Computed values

According to r²SCAN+U, NiPd2O3 (space group Cm) has an E_form of -0.7 eV atom⁻¹.
At the r²SCAN level, tantalum chromium silicide (Ta₄CrSi₃) (space group I4/mcm) shows a density of 11.83 g/cm^3, an energy relative to the most stable decomposition products of -1 meV atom⁻¹, a cohesive energy Ec of 6.75 eV atom⁻¹ and a density of states at the Fermi level of 0.27 per eV per atom.